DFT results

Q: What does LDA give for the (110) surface plane of ordered Sc$_{0.5}$Al$_{0.5}$N (P4/mmm) (film thickness 8.7 Å) (remark: doubtful: it includes the strain energy of another functional's geometry)?
A: The surface energy is 1.5 J/m².

Task: estimate the GGA-PBEsol result for the (100) surface plane of epsilon-hafnium(II) hydride (film thickness 5.2 Å).
Answer: surface energy 2.1 J/m²

Q: What does GGA-PBEsol give for the (100) surface plane of NbPSe (Immm) (film thickness 8.6 Å)?
A: The surface energy is 1.5 J/m².

Q: What does LDA give for the (100) surface of MnPBr (Pca21) (5.8 Å film) (remark: not the ground state; doubtful: it includes the strain energy of another functional's geometry)?
A: The surface energy is 0.7 J/m².

Task: estimate the RPBE result for the (11$\bar{2}$0) surface plane of TiCrC$_2$ (R$\bar{3}$m) (film thickness 8.8 Å) (remark: doubtful: it includes the strain energy of another functional's geometry).
Answer: surface energy 2.5 J/m²

Task: estimate the PET-OMAD-S (machine-learned potential) result for the (11-20) surface of SnGeSeTe (R3m) (4.2 Å film).
Answer: surface energy 0.3 J/m²

Q: What does SevenNet-0 (machine-learned potential) give for the (110) surface plane of thortveitite-type YPS (film thickness 10.8 Å)?
A: The surface energy is 1.0 J/m².

Task: estimate the r²SCAN result for the (010) surface plane of PtCu$_5$ (Cmmm) (film thickness 5.4 Å).
Answer: surface energy 1.8 J/m²

Task: estimate the GGA-PBE result for the (010) surface plane of ordered In$_{0.4}$Al$_{0.6}$P$_{0.2}$As$_{0.8}$ (Imm2) (film thickness 6.2 Å) (remark: doubtful: it includes the strain energy of another functional's geometry).
Answer: surface energy 0.7 J/m²

Q: What does MACE-MPA-0 (machine-learned potential) give for the (100) surface plane of orthorhombic TiNiSi (Pnma) (film thickness 6.2 Å)?
A: The surface energy is 2.6 J/m².

Q: What does PET-OMat-S (machine-learned potential) give for the (10$\bar{1}$0) surface plane of NiMn (R$\bar{3}$m) (film thickness 7.7 Å)?
A: The surface energy is 2.3 J/m².

Q: What does RPBE give for the (110) surface plane of chalcopyrite copper aluminum selenide (I$\bar{4}$2d) (film thickness 6.0 Å) (remark: doubtful: it includes the strain energy of another functional's geometry)?
A: The surface energy is 0.3 J/m².

Q: What does SevenNet-0 (machine-learned potential) give for the (110) surface plane of chalcopyrite zinc silicon diphosphide (film thickness 3.8 Å)?
A: The surface energy is 0.5 J/m².

Q: What does GGA-PBEsol give for the (11$\bar{2}$0) surface plane of ordered NiSb$_{0.5}$As$_{0.5}$ (P$\bar{6}$m2) (film thickness 11.3 Å)?
A: The surface energy is 1.1 J/m².

Q: What does GGA-PBE give for the (11$\bar{2}$0) surface plane of B$_4$N$_2$PAs (P3m1) (film thickness 5.9 Å) (remark: doubtful: the cells may differ in a second way, such as a distortion that only some of them made, so their differences needn't come from the stated change)?
A: The surface energy is -1.6 J/m².

Task: estimate the GGA-PBE result for the (11-20) surface of silver subfluoride (Ag2F) (P-3m1) (6.1 Å film).
Answer: surface energy 0.6 J/m²

Task: estimate the GGA-PBEsol result for the (001) surface plane of Mg$_2$Ag (I4/mmm) (film thickness 5.0 Å).
Answer: surface energy 0.8 J/m²

Task: estimate the PW91 result for the (11$\bar{2}$0) surface plane of ordered Mg$_{0.25}$Zn$_{0.75}$S$_{0.5}$Se$_{0.5}$ (P3m1) (film thickness 6.0 Å) (remark: doubtful: it includes the strain energy of another functional's geometry).
Answer: surface energy 0.4 J/m²

Task: estimate the GGA-PBE result for the (11-20) surface of YAl3N4 (P3m1) (8.2 Å film).
Answer: surface energy 1.1 J/m²

Task: estimate the PET-OMat-S (machine-learned potential) result for the (010) surface plane of Ni$_2$Si (dinickel silicide) (Pnma) (film thickness 3.7 Å).
Answer: surface energy 1.9 J/m²

Q: What does GGA-PBE give for the (001) surface plane of rocksalt hafnium(IV) carbide (film thickness 7.0 Å)?
A: The surface energy is 1.8 J/m².
As measured, HfC (phase not stated) has a mean surface energy of 1.825 J/m² (1773 K, multiphase equilibrium).

Task: estimate the r²SCAN result for the (110) surface of KHg2 (Imma) (8.6 Å film).
Answer: surface energy 0.3 J/m²

Q: What does PET-OMat-S (machine-learned potential) give for the (11$\bar{2}$0) surface plane of BaCa$_2$S$_3$ (P$\bar{3}$m1) (film thickness 8.3 Å)?
A: The surface energy is 0.7 J/m².

Q: What does RPBE give for the (110) surface plane of In (indium metal) (Im$\bar{3}$m) (film thickness 5.4 Å) (remark: doubtful: it includes the strain energy of another functional's geometry)?
A: The surface energy is 0.2 J/m².
Experimentally, In (I4/mmm) has a mean surface energy of 0.63 J/m² (generally measured just below the melting point).